DFT results

At the r2SCAN+rVV10 level, BiGe4Te5 in Immm shows a states at the Fermi level per eV per atom of its element (Bi 6s) of 0.005, a states at the Fermi level per eV per atom of its element (Bi 6p) of 1.21, a states at the Fermi level per eV per atom of its element (Ge 4s) of 0.013, a states at the Fermi level per eV per atom of its element (Ge 4p) of 0.43, a states at the Fermi level per eV per atom of its element (Te 5s) of 0.040 and a states at the Fermi level per eV per atom of its element (Te 5p) of 0.075.